With HSE06 hybrid DFT, we obtain for a pair made of an O interstitial and a Ti-for-Ga substitution in monoclinic Ga2O3 (charge 0, spin 1/2, on the Ga site with 6 O at a mean 2.00 Å, about C1 symmetry, nucleus: O with 3 Ga at 1.84 to 1.93 Å, 2.24 Å from the atom with the most spin) (remark: this charge is never the stable one) a net p spin on the atom (in its PAW sphere) of 0.079 electrons. With HSE06 hybrid DFT, we obtain for a Cr-for-Hf substitution in Hf1 O4 Zr1 in Pc, No. 7 (polar orthorhombic phase, Hf and Zr in alternate (001) planes, charge 0, spin 1, about C1 symmetry, nucleus: O with 1 Cr at 2.12 Å, 2 Zr at 2.14 to 2.34 Å and 1 Hf at 2.25 Å, 2.12 Å from the atom with the most spin) a net p spin on the atom (in its PAW sphere) of -0.006 electrons. With HSE06 hybrid DFT, we obtain for a pair made of a Si-for-Zr substitution and a Si-for-Zr substitution in monoclinic ZrO2 (charge +1, spin 1/2, about C1 symmetry, nucleus: O with 4 Zr at 2.15 to 2.37 Å, 2.5 Å from the atom with the most spin) a net p spin on the atom (in its PAW sphere) of 0.035 electrons. With HSE06 hybrid DFT, we obtain for a pair made of a Zr-for-Hf substitution and a Ti-for-Hf substitution in monoclinic HfO2 in P2_1/c, No. 14 (charge +1, spin 1/2, about C1 symmetry, nucleus: O with 1 Ti at 1.88 Å and 2 Hf at 2.16 to 2.21 Å, 2.59 Å from the atom with the most spin) a net p spin on the atom (in its PAW sphere) of 0.080 electrons. With HSE06 hybrid DFT, we obtain for a pair made of a Si-for-Al substitution and a Mg-for-Al substitution in theta-Al2O3 (charge +1, spin 1/2, on the Al site with 4 O at a mean 1.77 Å and the Al site with 6 O at a mean 1.93 Å, about C1 symmetry, nucleus: O with 3 Al at 1.77 to 1.90 Å, 3.09 Å from the atom with the most spin) (remark: HSE06, which gave the structure, may spread the hole too far) a net p spin on the atom (in its PAW sphere) of 0.020 electrons.